Computed values

According to PW6B95-D3(BJ)//ωB97X-D3(BJ), Co(CH2CHCH2)(CO)3 + (CH3)3CNH2 → Co((CH3)3CNH)(CO)3 + CH3CHCH2 (protonolysis, gas phase) (remark: the same calculation in ωB97M-V missed its lab check on transition metals' reaction enthalpies; a ground state's spin is unsure) has a molar reaction enthalpy Δ_rH at T = 298 K of 49.7 kJ/mol.

At the CCSD(T)//ωB97X-D3(BJ) level, the protolytic elimination of HCl from Rh(OH)2Cl + H2O to form Rh(OH)3 in the gas phase (remark: the same calculation in ωB97M-V missed its lab check on transition metals' reaction enthalpies) shows a molar reaction enthalpy Δ_rH at T = 298 K of 50.2 kJ/mol.

According to PW6B95-D3(BJ)//ωB97X-D3(BJ), the gas-phase abstraction MoH2Cp2 + F → MoHCp2 + HF (remark: the same calculation in ωB97M-V missed its lab check on transition metals' reaction enthalpies) has a molar reaction enthalpy Δ_rH at T = 298 K of -279.6 kJ/mol.

According to ωB97M-V//ωB97X-D3(BJ), the gas-phase reaction between HfF4 and GeH3 yielding HfF3 and GeH3F by abstraction (remark: this method missed its lab check on transition metals' reaction enthalpies; strong spin-orbit coupling is left out) has a molar reaction enthalpy Δ_rH at T = 298 K of 131.9 kJ/mol, a reaction Gibbs energy Δ_rG at 100 °C and 1 bar of 127.0 kJ/mol, a reaction Gibbs energy Δ_rG at 200 °C and 1 bar of 126.3 kJ/mol, a reaction Gibbs energy Δ_rG at 300 °C and 1 bar of 125.7 kJ/mol and a reaction Gibbs energy Δ_rG at 400 °C and 1 bar of 125.3 kJ/mol.

At the ωB97M-V//ωB97X-D3(BJ) level, the gas-phase protolysis Ir(Me-amd)(CO)2 + CH3OH → Ir(CH3O)(CO)2 + HMe-amd (HMe-amd: N,N'-dimethylacetamidine, Me-amd: N,N'-dimethylacetamidinate) (remark: this method missed its lab check on transition metals' reaction enthalpies) shows a molar reaction enthalpy Δ_rH at T = 298 K of 128.9 kJ/mol, a reaction Gibbs energy Δ_rG at 100 °C and 1 bar of 118.7 kJ/mol, a reaction Gibbs energy Δ_rG at 200 °C and 1 bar of 115.0 kJ/mol, a reaction Gibbs energy Δ_rG at 300 °C and 1 bar of 111.2 kJ/mol and a reaction Gibbs energy Δ_rG at 400 °C and 1 bar of 107.2 kJ/mol.

At the ωB97M-V//ωB97X-D3(BJ) level, the gas-phase oxidative addition Ru(chd)(CO)2 + HF → RuH(chd)F(CO)2 (chd: 1,3-cyclohexadiene) (remark: this method missed its lab check on transition metals' reaction enthalpies) shows a molar reaction enthalpy Δ_rH at T = 298 K of -31.5 kJ/mol, a reaction Gibbs energy Δ_rG at 100 °C and 1 bar of 16.2 kJ/mol, a reaction Gibbs energy Δ_rG at 200 °C and 1 bar of 29.2 kJ/mol, a reaction Gibbs energy Δ_rG at 300 °C and 1 bar of 42.1 kJ/mol and a reaction Gibbs energy Δ_rG at 400 °C and 1 bar of 54.9 kJ/mol.

According to ωB97M-V//ωB97X-D3(BJ), the gas-phase ligand exchange Rh(EtCp)(CO)2 + AlCl3 → RhCl(CO)2 + Al(EtCp)Cl2 (remark: not checked against measurements) has a molar reaction enthalpy Δ_rH at T = 298 K of 145.9 kJ/mol, a reaction Gibbs energy Δ_rG at 100 °C and 1 bar of 138.5 kJ/mol, a reaction Gibbs energy Δ_rG at 200 °C and 1 bar of 136.5 kJ/mol, a reaction Gibbs energy Δ_rG at 300 °C and 1 bar of 134.4 kJ/mol and a reaction Gibbs energy Δ_rG at 400 °C and 1 bar of 132.3 kJ/mol.

At the CCSD(T)//ωB97X-D3(BJ) level, the gas-phase abstraction Al(C2H5)3 + O → Al(C2H4)(C2H5)2 + OH shows a molar reaction enthalpy Δ_rH at T = 298 K of -62.8 kJ/mol.

According to PBE0-D3(BJ)//ωB97X-D3(BJ), the protolytic elimination of HCl from PtCl2(CO)2 + CH3CH2OH to form Pt(CH3CH2O)Cl(CO)2 in the gas phase (remark: the same calculation in ωB97M-V missed its lab check on transition metals' reaction enthalpies) has a molar reaction enthalpy Δ_rH at T = 298 K of 75.3 kJ/mol.

At the PW6B95-D3(BJ)//ωB97X-D3(BJ) level, gas-phase abstraction from Sn(CH3)4 by atomic hydrogen to form Sn(CH2)(CH3)3 and H2 shows a molar reaction enthalpy Δ_rH at T = 298 K of -3.7 kJ/mol.

According to r2SCAN-D4//ωB97X-D3(BJ), the gas-phase protolysis WO2Cl2 + CH3SH → WO2(CH3S)Cl + HCl (remark: the same calculation in ωB97M-V missed its lab check on transition metals' reaction enthalpies) has a molar reaction enthalpy Δ_rH at T = 298 K of 20.6 kJ/mol.

According to r2SCAN-D4//ωB97X-D3(BJ), the protolytic elimination of H2 from SiHFI2 + HF to form SiF2I2 in the gas phase has a molar reaction enthalpy Δ_rH at T = 298 K of -137.3 kJ/mol.

At the PW6B95-D3(BJ)//ωB97X-D3(BJ) level, the gas-phase ligand exchange TiCpCl3 + SiH3N(CH3)2 → Ti(N(CH3)2)CpCl2 + SiH3Cl (remark: not checked against measurements) shows a molar reaction enthalpy Δ_rH at T = 298 K of 0.8 kJ/mol.

At the CCSD(T)//ωB97X-D3(BJ) level, the protolytic elimination of HBr from WBr4Cl + HCl to form WBr3Cl2 in the gas phase (remark: the same calculation in ωB97M-V missed its lab check on transition metals' reaction enthalpies; strong spin-orbit coupling is left out) shows a molar reaction enthalpy Δ_rH at T = 298 K of 5.9 kJ/mol.

According to PW6B95-D3(BJ)//ωB97X-D3(BJ), the gas-phase ligand exchange Nb((CH3)3CN)(N(CH3)2)3 + BCl3 → Nb((CH3)3CN)(N(CH3)2)2Cl + BCl2N(CH3)2 (remark: not checked against measurements) has a molar reaction enthalpy Δ_rH at T = 298 K of -167.4 kJ/mol.

According to PBE0-D3(BJ)//ωB97X-D3(BJ), the protolytic elimination of HCl from WO2Cl2 + PH3 to form WO2(PH2)Cl in the gas phase (remark: the same calculation in ωB97M-V missed its lab check on transition metals' reaction enthalpies) has a molar reaction enthalpy Δ_rH at T = 298 K of 76.4 kJ/mol.